HISS run on CsCrVCl6 (P312, No. 149), neutral chlorine monovacancy (v_Cl), 27-atom supercell (remark: doubtful) finished: calculated maximum bandgap in the neighbourhood of the Fermi energy = 2.491 eV
HSE run on Fe5Co6Al (Immm), (001) surface, 11.9 Å film (remark: doubtful: it includes the strain energy of another functional's geometry) finished: surface energy per unit area = 2.80 J/m2
r2SCAN+D3(BJ)+SOC run on BaPd5 (P6/mmm, No. 191) finished: DOS near E_F (about ±0.4 eV) = 0.835 states/eV per atom
HSE run on Zr4NbC5 (I4/mmm, No. 139), tungsten incorporated on the zirconium sublattice (WZr) (site 2 of 2), 5% W substitution finished: DOS near E_F (about ±0.4 eV) = 0.186 states/eV per atom
HSE run on (0001)-oriented Au2Cu3 surface (R-3m, No. 166), 3.6 Å thick layer (remark: doubtful: it includes the strain energy of another functional's geometry) finished: surface energy per unit area = 1.26 J/m2 [experiment: Cu0.6Au0.4 (alloy): mean surface energy 0.93 J/m² (1123 K)]
PET-OMAD-S+D3(BJ) (machine-learned potential) run on InSb3Se2Te4 (Pm, No. 6) finished: incompressibility = 50 GPa
BEEF-vdW run on uranium disilicide (I41/amd, No. 141) finished: DOS near E_F (about ±0.2 eV) = 1.872 states/eV per atom
GGA-PBEsol run on Ca2SnS4 (Pbam, No. 55), neutral calcium monovacancy (VCa), 28-atom supercell (remark: doubtful: the moment doesn't fit the electron count, so bands are partly filled on this k-mesh) finished: net spin magnetic moment per cell = 1.329 μ_B, maximum spin magnetic moment on a single atom = 0.147 μ_B
TASK run on (100)-oriented BaSr3Sb2O surface (I4mm, No. 107), 9.9 Å thick layer finished: ionization energy = 1.97 eV
r²SCAN run on La2I5 (P21/m), (110) surface, 7.7 Å film finished: CBM depth below vacuum = 3.91 eV
r²SCAN run on (100)-oriented TiAl8 surface (I4/mmm, No. 139), 8.6 Å thick layer (remark: doubtful) finished: DOS near E_F (about ±0.2 eV) = 0.596 states/eV per atom
HSEsol run on MgSc3Ir2 (P4/mmm, No. 123), cadmium incorporated on the magnesium sublattice (CdMg), 1-in-4 replacement finished: DOS near E_F (about ±0.4 eV) = 0.313 states/eV per atom